{"compound": "Au6Cu2Ge", "space_group": "C2/m", "method": "r2SCAN", "states at Fermi level with spin-orbit coupling [per eV per atom]": 0.31}
{"compound": "TaCuAu4", "space_group": "P4/mmm", "method": "r2SCAN", "states at Fermi level with spin-orbit coupling [per eV per atom]": 0.45}
{"compound": "Ba6AgAu5", "space_group": "Immm", "method": "r2SCAN", "states at Fermi level with spin-orbit coupling [per eV per atom]": 0.81}
{"compound": "Yb3Cu2O4Br2", "space_group": "I4/mmm", "method": "r²SCAN+rVV10", "states at Fermi level with spin-orbit coupling [per eV per atom]": 1.50}
{"compound": "IrFeCr2N", "space_group": "Pmm2", "method": "r2SCAN", "states at Fermi level with spin-orbit coupling [per eV per atom]": 0.59, "cohesive energy with spin-orbit coupling [eV/atom]": 4.82}
{"compound": "Sc4PbC2Bi", "space_group": "P-6m2", "method": "r2SCAN", "states at Fermi level with spin-orbit coupling [per eV per atom]": 0.44}
{"compound": "Au5Cu2", "space_group": "C2/c", "method": "r2SCAN", "states at Fermi level with spin-orbit coupling [per eV per atom]": 0.30}
{"compound": "Zn12Au6Mg", "space_group": "R-3", "method": "r2SCAN", "states at Fermi level with spin-orbit coupling [per eV per atom]": 0.24}
{"compound": "In2AuTi", "space_group": "P4/mmm", "method": "r2SCAN", "states at Fermi level with spin-orbit coupling [per eV per atom]": 0.53}
{"compound": "Ir3Si2", "space_group": "P-3m1", "method": "r2SCAN", "states at Fermi level with spin-orbit coupling [per eV per atom]": 0.19, "cohesive energy with spin-orbit coupling [eV/atom]": 6.34}
{"compound": "Al2Au3", "space_group": "Pnma", "method": "r2SCAN", "states at Fermi level with spin-orbit coupling [per eV per atom]": 0.20}
{"compound": "Tl3Cu2Cl4F2", "space_group": "I4/mmm", "method": "r2SCAN", "states at Fermi level with spin-orbit coupling [per eV per atom]": 0.11}
{"compound": "Cs2Au3Tl", "space_group": "Pmma", "method": "r2SCAN", "states at Fermi level with spin-orbit coupling [per eV per atom]": 0.06}
{"compound": "Pt3CeB", "space_group": "P4mm", "method": "r2SCAN", "states at Fermi level with spin-orbit coupling [per eV per atom]": 0.57}
{"compound": "FeWV14", "space_group": "Cmmm", "method": "r2SCAN", "states at Fermi level with spin-orbit coupling [per eV per atom]": 1.24, "cohesive energy with spin-orbit coupling [eV/atom]": 4.84}
{"compound": "full-Heusler GaTaFe2", "method": "r2SCAN", "states at Fermi level with spin-orbit coupling [per eV per atom]": 0.41}
{"compound": "Au4ScCa", "space_group": "P4/mmm", "method": "r2SCAN", "states at Fermi level with spin-orbit coupling [per eV per atom]": 0.46}
{"compound": "HgLa2C2", "space_group": "C2/c", "method": "r2SCAN", "states at Fermi level with spin-orbit coupling [per eV per atom]": 0.32}
{"compound": "W2V2Nb", "space_group": "R-3m", "method": "r2SCAN", "states at Fermi level with spin-orbit coupling [per eV per atom]": 1.05, "cohesive energy with spin-orbit coupling [eV/atom]": 6.17}
{"compound": "Hf3Pt12Au", "space_group": "P4/mmm", "method": "r2SCAN", "states at Fermi level with spin-orbit coupling [per eV per atom]": 0.49}
{"compound": "BiNi2O4", "space_group": "Fd-3m", "method": "r²SCAN+U", "states at Fermi level with spin-orbit coupling [per eV per atom]": 0.22}
{"compound": "AgAuO2", "space_group": "Pmmm", "method": "r2SCAN", "states at Fermi level with spin-orbit coupling [per eV per atom]": 0.15}
{"compound": "LaEuPt2Ge4", "space_group": "Amm2", "method": "r2SCAN", "states at Fermi level with spin-orbit coupling [per eV per atom]": 0.61}
{"compound": "Hf3CN2", "space_group": "P-3m1", "method": "r2SCAN", "states at Fermi level with spin-orbit coupling [per eV per atom]": 0.27, "cohesive energy with spin-orbit coupling [eV/atom]": 7.54}